Computed values

formula  symmetry  case  method  remark  result
copper  Fm-3m  free-standing 2.27 nm thick (111) film, conduction along [1-21] at 300 K, 11 atomic planes thick  PBEsol on rescaled r2SCAN geometries  not checked against measurements  ballistic conductance per unit width 32.4 G₀/nm; Sharvin conductance per unit area 1.11 ×10¹⁵ S/m²; bulk-normalized ballistic conductance per area 0.976; conductivity relative to bulk at the same constant relaxation time 0.946
RuAl  Pm-3m  free-standing 1.94 nm thick (100) film, 13 atomic layers, both faces Al-terminated, 300 K, current along [010]  PBEsol + non-self-consistent spin-orbit coupling on rescaled r2SCAN geometries  not checked against measurements  ballistic conductance per unit width at E − EF = -0.2 eV 30.4 G₀/nm; ballistic conductance per unit width at E − EF = -0.1 eV 28.1 G₀/nm; ballistic conductance per unit width at E − EF = +0.1 eV 22.5 G₀/nm; ballistic conductance per unit width at E − EF = +0.2 eV 19.6 G₀/nm
iridium  Fm-3m  free-standing 0.68 nm thick (110) film, conduction along [001] at 300 K, 5 atomic planes thick  PBEsol + non-self-consistent spin-orbit coupling on rescaled r2SCAN geometries  not checked against measurements; functionals differ widely on its moments  ballistic conductance per unit width 9.41 G₀/nm; Sharvin conductance per unit area 1.08 ×10¹⁵ S/m²; bulk-normalized ballistic conductance per area 0.552; conductivity relative to bulk at the same constant relaxation time 0.259
molybdenum  Im-3m  free-standing 0.45 nm thick (110) film, conduction along [001] at 300 K, 2 atomic planes thick  PBEsol + non-self-consistent spin-orbit coupling on rescaled r2SCAN geometries  not checked against measurements  ballistic conductance per unit width 11.2 G₀/nm; Sharvin conductance per unit area 1.96 ×10¹⁵ S/m²; bulk-normalized ballistic conductance per area 1.51; conductivity relative to bulk at the same constant relaxation time 1.18
metallic rhodium  Fm-3m  free-standing 1.76 nm thick (111) film, 8 atomic layers thick, top surface covered by an ordered oxygen overlayer at 8 atoms nm⁻², T = 300 K, current ∥ [1-21]  RPBE on rescaled r2SCAN geometries  not checked against measurements; functionals differ widely on its moments  ballistic conductance per unit width at E − EF = -0.2 eV 37.0 G₀/nm; ballistic conductance per unit width at E − EF = -0.1 eV 35.6 G₀/nm; ballistic conductance per unit width at E − EF = +0.1 eV 34.3 G₀/nm; ballistic conductance per unit width at E − EF = +0.2 eV 33.4 G₀/nm
molybdenum disilicide  I4/mmm  free-standing 1.81 nm thick (110) film, conduction along [1-10] at 300 K, 8 atomic planes thick  PBEsol + non-self-consistent spin-orbit coupling on rescaled r2SCAN geometries  not checked against measurements  ballistic conductance per unit width 6.97 G₀/nm; Sharvin conductance per unit area 0.299 ×10¹⁵ S/m²; bulk-normalized ballistic conductance per area 2.47; conductivity relative to bulk at the same constant relaxation time 1.44